Sc2Ir3Zn in P-3m1, #164 by BLYP -> enthalpy of formation -0.93 eV atom⁻¹
Mg4CdGeS4Te2 in Cm, #8 by PET-MAD-S 1.6 (machine-learned potential) -> enthalpy of formation -1.06 eV atom⁻¹